Simulation summary

According to MS-PBEl, VMnFeMg (space group F-43m) (remark: doubtful) has an average volume per atom of 15 Å³/atom. According to PBEsol, Ni2SnSb (space group P-6m2) (+2.25% biaxial strain in the (11-20) plane) has a reflectance R at λ = 589 nm of 54.88 %, an optical constant n at 589 nm of 2.459, a k (589 nm) of 3.136, an optical constant n at 193 nm of 1.107 and a k (193 nm) of 2.150. At the r2SCAN+D4 level, Fr2AsOF5 (space group I4mm) (remark: doubtful) shows a directionally averaged hole effective mass (harmonic mean) of 2.669 m_0. At the r²SCAN level, Ba2IrCuZn4 (space group Amm2) shows a formation energy of -0.3 eV/atom. According to r²SCAN, cupric sulfide (space group F-43m) has an electronic DOS in a window of about ±0.2 eV centered on the Fermi energy of 0.806 states/eV per atom, a mean magnitude of the group velocity on the Fermi surface of 5.022 10⁵ m/s and a ΔE relative to C2/m of -78.47 meV/atom. At the r²SCAN level, HfRhPb (space group Pnma) (with the lattice vectors of HfRhGe) shows a bulk modulus B of 296 GPa. At the r²SCAN level, CdHfF6 (space group P4/mmm) (biaxial ε∥ = -2.25%, (001) plane) shows a lattice constant a of 4.095 Å, a cell length c of 8.933 Å, a theoretical density of 4.488 g/cm³, a nearest-neighbor distance averaged over all atoms of 1.996 Å and a maximum distance from F to its first-shell neighbors of 2.048 Å. According to PBEsol, Ir4Rh4Zn4Al3Ge (space group P-42m) has an average volume per atom of 13 Å³/atom.